First-principles data

We ran transition-state theory on HSE06-D3(BJ)//r2SCAN+rVV10 on the reaction O-Zr(NMe2)3* + H2O → O-Zr(NMe2)2(OH)* + HNMe2 (co-reactant's ligand exchange; following O-H* + Zr(NMe2)4 → O-Zr(NMe2)3* + HNMe2; the grafted Zr is bonded to two O of the surface) on hydroxylated m-HfO$_2$(-111) (2.3 terminal OH nm⁻², 2.3 bridging OH nm⁻²) (1.31 nm² supercell) (remark: r2SCAN+rVV10 missed its lab check on barriers; the barrier may be largely the molecule's release from another site) and found that its log10 of the reaction rate per free site in s⁻¹ from the gas at 1 Torr and 300 °C is 0.1, its log10 of the reaction rate per free site in s⁻¹ from the gas at 1 Torr and 400 °C is 0.4, its log10 of the rate coefficient in s⁻¹ for crossing the barrier out of the adsorbed state at 100 °C is -5.3, its log10 of the rate coefficient in s⁻¹ for crossing the barrier out of the adsorbed state at 200 °C is -1.5, its log10 of the rate coefficient in s⁻¹ for crossing the barrier out of the adsorbed state at 300 °C is 1.0 and its log10 of the rate coefficient in s⁻¹ for crossing the barrier out of the adsorbed state at 400 °C is 2.8.

We ran DFT-HSE06 on an adatom of Pt on free-standing pentagonal monolayer PdSe$_2$ (remark: the same atoms are lower as another defect; a charge is only barely stable; such values missed their lab check) and found that its (0/1+) charge transition level above the VBM is 0.06 eV, its (0/1+) charge transition level below the CBM is 2.16 eV and its ε(+1/0) − E$_{vac}$ is -5.92 eV.

When an O atom (bonded to 4 In; 2.87 Å from the defect) at an O vacancy (charge 0; the missing O was bonded to 4 In; nearest metals In at 1.6 Å, In at 2.2 Å, In at 2.2 Å, In at 2.6 Å and In at 3.6 Å) in amorphous In-Ga oxide (In:Ga = 2:1) is calculated with HSE06 on r2SCAN geometries (remark: such values missed their lab check; a learned potential made the glass), the ¹⁷O QCC (C_Q) is 2.87 MHz.

We ran harmonic transition-state theory on RPBE//rev-vdW-DF2 on the reaction IrO(EtCp)* → Ir(EtCp)* + O* on Ir(100) and found that its log10 of the backward rate constant in site⁻¹ s⁻¹ at 300 °C and unit coverages is -3.0.

When a Si atom (bonded to 3 Si at 2.35 to 2.63 Å and 1 Ge at 2.40 Å; 2.1 Å from the defect's centre; 2.1 Å into the Si0.5Ge0.5 from the interface) at a Ge vacancy (charge -2; 3.5 Å into the Si0.5Ge0.5 from the interface) in a stack of pseudomorphic Si0.5Ge0.5 on Si(001) is calculated with r2SCAN ΔSCF on HSE06 geometries (remark: atoms' shifts narrowly missed their lab check; one small model of the interface; the frozen core made Si's shifts 12% too large in test molecules), the Si 2p core-level shift relative to the mean binding energy inside defect-free Si$_{0.5}$Ge$_{0.5}$ is -0.71 eV.

We ran ωB97M-V/SMD//B3LYP-D4 with no outer waters on the aqueous equilibrium [Ce(H2O)8]³⁺ + SO3²⁻ ⇌ [Ce(SO3)(H2O)7]⁺ + H2O (ligand, in any protonation state: sulfite) (remark: this method missed its lab check; the method's mean absolute error on like measurements is 9.3 log units) and found that its log10 K$_{assoc}$ at T = 25 °C is 16.9 and its standard reaction free energy ΔG° at 25 °C is -96.3 kJ mol⁻¹.

We ran r2SCAN+rVV10 on Sr/Nb co-doped tetragonal HfO$_2$ (P42/nmc) with 6.25% Sr and 12.5% Nb on the cation sites (stress-free, Hf$_{26}$Nb$_4$Sr$_2$O$_{64}$ SQS supercell, one configuration) (remark: the tetragonal cell is distorted, and is tetragonal only on average) and found that its effective coordination of Nb atoms is 5.3, its mean Nb bond length is 1.964 Å, its effective coordination of Hf atoms is 6.3, its mean Hf bond length is 2.120 Å, its effective coordination of Sr atoms is 7.8 and its mean Sr bond length is 2.438 Å.

When an O atom (bonded to 3 In and 1 Zn; 3.28 Å from the defect) at two interstitial H from a split H2 (charge 0; as one H on metal and a hydroxyl; the metals nearest to either H are Zn at 1.8 Å, In at 2.0 Å, Zn at 2.5 Å, In at 2.6 Å and In at 2.6 Å) in amorphous indium-zinc oxide (2:1 In:Zn) is calculated with HSE06 on r2SCAN geometries (remark: such values missed their lab check; a learned potential made the glass), the ¹⁷O QCC (C_Q) is -1.89 MHz.

We ran DFT-r2SCAN on a Ga atom (bonded to 4 O at 1.84 to 1.91 Å) in amorphous In-Ga-Zn oxide (In:Ga:Zn = 2:3:1) (defect-free, quenched sample 8) (remark: such values missed their lab check; a learned potential made the glass) and found that its C_Q (e²qQ/h) of ⁷¹Ga is 11.5 MHz and its asymmetry parameter of the nuclear quadrupole interaction is 0.84.

We ran RPBE on Mg at the coincidence interface of Rh(111) with β-Si3N4(0001) (one solute atom per 1.56 nm², matched at 25:3 surface cells, rotated by 30°, Si3N4 strained by 2% and 2%) (remark: the same calculation in r2SCAN missed its lab check; an idealized interface, with no sites tried inside the Si3N4; the fracture surfaces are metastable; includes a transfer of charge that parted faces wouldn't have) and found that its Rice-Wang embrittlement energy per solute atom, signed negative for embrittlers and positive for cohesion enhancers, solute ending up on the Si$_3$N$_4$ fracture surface is 0.22 eV.

We ran vdW-DF2 on the MeOH adsorbate on a clean TaC(100) surface (associative (non-dissociative) adsorption at 0.78 nm⁻²) and found that its shortest O(adsorbate)-Ta(surface) bond length is 2.39 Å.

We ran harmonic transition-state theory on r2SCAN+rVV10//rev-vdW-DF2 on the surface reaction Al(CH$_3$CH(CH$_2$)CH$_3$)2(Me-amd)(ads) → Al(CH$_3$CH(CH$_2$)CH$_3$)(Me-amd)(ads) + CH$_3$CH(CH$_2$)CH$_3$(ads) on Al/Ru-terminated RuAl(110) (Me-amd: N,N'-dimethylacetamidinate) (remark: the same calculation in rev-vdW-DF2 missed its lab check on barriers; the slab's lower magnetic state isn't used) and found that its log10 k$_{fwd}$ (s⁻¹) at 200 °C is 6.6, its log10 k$_{fwd}$ (s⁻¹) at 300 °C is 7.6, its log10 k$_{fwd}$ (s⁻¹) at 400 °C is 8.3, its log10 of the backward rate constant in site⁻¹ s⁻¹ at 300 °C and unit coverages is 1.4 and its log₁₀ of the surface reaction probability per collision from the gas phase at 300 °C is 0.0.